Computed values

At the vdW-DF-C09 level, a neutral Pt vacancy (site 1 of 3) in Pt5Cu (Cmmm) (36-atom cell) shows a DOS near EF (about ±0.4 eV) of 1.128 states/eV per atom.